Calculated properties

Q: What does r2SCAN with HSE06 band edges give for NbPt<sub>2</sub> deposited on aluminum nitride (10-10) (remark: this method failed its lab check)?
A: The n-type SBH is 2.84 eV and the p-type SBH is 2.76 eV.

Q: What does r2SCAN+rVV10 with HSE06 band edges give for nickel disilicide (110)/In<sub>4</sub>Sn<sub>3</sub>O<sub>12</sub>(100) (remark: this method failed a lab check: a barrier's change between two metals on one substrate)?
A: The n-type SBH is -0.56 eV and the p-type SBH is 3.34 eV.

Task: estimate the r2SCAN+rVV10 with HSE06 band edges result for Pt(001) on ZnO(10−10) (wurtzite structure).
Answer: n-type SBH 0.70 eV
Measurements on Pt on ZnO find a Schottky barrier for electrons of 0.75 eV (298 K, vacuum-cleaved surface, photoresponse).

Q: What does r2SCAN+rVV10 with HSE06 band edges give for HoMg(110)/calcium zirconate (010) (remark: this method failed a lab check: a barrier's change between two metals on one substrate; 4f levels left out)?
A: The n-type SBH is 0.83 eV and the p-type SBH is 4.80 eV.

Task: estimate the r2SCAN with hybrid band edges result for a-Sr<sub>0.7</sub>Ta<sub>0.3</sub>O<sub>1.45</sub> on 4H-SiC (remark: a learned potential made the glass; this method failed a lab check: barrier for electrons).
Answer: band offset CBM(Sr<sub>0.7</sub>Ta<sub>0.3</sub>O<sub>1.45</sub>) − CBM(4H-SiC) -0.273 eV

Task: estimate the r2SCAN with HSE06 band edges result for YRh on GaN(000-1) (remark: this method failed its lab check).
Answer: n-type SBH 1.28 eV and p-type SBH 1.87 eV

Q: What does r2SCAN+rVV10 with HSE06 band edges give for Pt<sub>3</sub>Sn(111)/hafnium disulfide monolayer (remark: this method failed a lab check: a barrier's change between two contacts, against spectra)?
A: The n-type SBH is 0.467 eV and the p-type SBH is 1.586 eV.

Q: What does r2SCAN with HSE06 band edges give for ZrNi<sub>3</sub> deposited on diamond(100) (remark: this method failed its lab check)?
A: The n-type SBH is 4.18 eV and the p-type SBH is 1.12 eV.